Calculated properties

According to HSE06 hybrid DFT, nickel monosilicide in No. 12 has a DOS near E_F (about ±0.2 eV) of 0.214 states/eV per atom.